First-principles data

Task: estimate the HSE06 on r2SCAN geometries result for a Ga atom (bonded to 4 O; 2.52 Å from the defect) at interstitial H (charge -1; as a hydroxyl; nearest metals Ga at 2.3 Å, Ga at 2.5 Å, Zn at 2.8 Å, In at 2.9 Å and In at 3.0 Å) in am-InGaZnO4 (remark: such values missed their lab check; a learned potential made the glass; it may ionize in a larger cell; metals trap two of the electrons, and in HSE06 such forms are almost never as stable as charge +1; includes a lasting rearrangement of the glass).
Answer: ⁷¹Ga quadrupole coupling constant (C_Q) 14.5 MHz